According to PBEsol+DMFT, Cu2O3Pb (P2/m) has a theoretical band gap of 1.01 eV.
At the r2SCAN meta-GGA level, Ca2O4Pd (Cmmm) shows a theoretical minimum direct band gap of 1.694 eV.
At the r2SCAN meta-GGA level, In4Bi (P-3m1) (+1.6% uniaxial strain along [1-100]) shows an average strain perpendicular to the loading direction of -0.635 %.
At the r²SCAN+SOC level, rhombohedral FeF3 (R-3c) (remark: not the ground state) shows a net magnetic moment μ of 1.25 μB per atom.
At the r2SCAN meta-GGA level, Ba2SrH3O3Br3 (R3) (-1% uniaxial strain along [11-20]) (remark: without LO-TO splitting) shows a top zone-centre optical mode of 3734 cm^-1.
According to DFT (PBEsol), NiSn (P6_3/mmc) (in the unit cell of AuSn) has a lowest optical-branch frequency at the BZ center (negative for an imaginary mode) of 54.98 cm^-1.
Experimentally, LaMg3 (Fm-3m) has a formation enthalpy of -53.6 kJ/mol. At the optB88-vdW level, D03 LaMg3 shows a formation energy per atom of -0.13 eV/atom.
According to revTPSS, rock-salt SSc (Fm-3m) has a density of electronic states g(E) within roughly 0.4 eV on either side of the Fermi level of 0.502 states/eV per atom.
According to r²SCAN-L, Sn2Te (P6_3/mmc) has a density of electronic states g(E) within roughly 0.2 eV on either side of the Fermi level of 0.484 states/eV per atom.
According to r2SCAN meta-GGA, Pd3Si8Ti (Pm-3m) has a theoretical band gap of 0.00 eV.
According to HSE06 hybrid DFT, AlCu2Zn (Fm-3m) (in the unit cell of Ir2ZnAl) has a density of electronic states g(E) within roughly 0.2 eV on either side of the Fermi level of 0.150 states/eV per atom.
According to CAM-B3LYP+SOC, BiCa2P2SbSr2Zn2 (Cm) has a theoretical minimum direct band gap of 2.858 eV.
At the DFT-LDA level, Cd3ZnSe4 (R3m) shows a volume of 26.0 Å³/atom.
According to HSE06 hybrid DFT, Al2BaMg6 (P4/mmm) has a volume of 25.3 Å³/atom.
At the DFT (PBEsol) level, Lu2NaNbO6 (R3) (remark: without LO-TO splitting) shows a top zone-centre optical mode of 688 cm^-1.
According to DFT (PBEsol), Ga4LaMg2Ni4Y (C2/m) has a density of electronic states g(E) within roughly 0.4 eV on either side of the Fermi level of 0.634 states/eV per atom, a G_Hill of 34.61 GPa, a Hill Young's modulus E_H of 92.51 GPa, a highest Γ-point phonon frequency of the simulation cell of 311.2 cm^-1, a ΔE_mix vs. P-3m1 MgLaNi2Ga2 and P-3m1 MgYNi2Ga2 of 6.400 meV atom⁻¹ and a Poisson's ratio from the Hill-averaged bulk and shear moduli of 0.336.
According to HSE06 hybrid DFT, MnPb2 (I4/mcm) (remark: not the ground state) has a bulk modulus K of 44 GPa.
At the DD-r²SCANH level, CdMgS4Zn2 (P-42m) (-1% isotropic strain within the (001) plane) shows a theoretical minimum direct band gap of 3.812 eV.
According to HSE06 hybrid DFT, Al2B6Zr (R-3m) (remark: doubtful: it includes the strain energy of another functional's geometry) has a ΔE_mix vs. P6/mmm ZrB2 and P6/mmm AlB2 of 111.5 meV atom⁻¹.
At the rVV10 level, HfMoS3Te (P3m1) shows a volume of 21.9 Å³/atom.
According to DFT (PBEsol), Ge3PbSi2 (P3m1) (in the unit cell of SnSi2Ge3) (remark: without LO-TO splitting) has a top zone-centre optical mode of 382 cm^-1.
At the r2SCAN meta-GGA level, Cs3CuRb2Sb2 (R-3m) (shear strain of +1.5% between the [0001] and [11-20] directions) shows an average distance from each atom to its closest neighbor of 3.296 Å, a d_min(Cs–first shell) of 3.723 Å and a d_max from Cs to its first coordination shell of 4.584 Å.
At the DFT (PBEsol) level, AlO6Sr2Zr (Fm-3m) shows a formation energy per atom of -3.02 eV/atom.
According to MS-PBEl, Ca2ScSe3 (Immm) has a formation energy per atom of -1.86 eV/atom.